## Al8SbAs7 (F-43m), Bi on Sb's site, an ordered alloy
DD-RSH-CAM results
remark: this charge state isn't settled
distance from the Bi atom to its nearest neighbour, Al (charge +1): 2.64 Å
displacement of the Bi atom from the lattice site (charge +1): 0.04 Å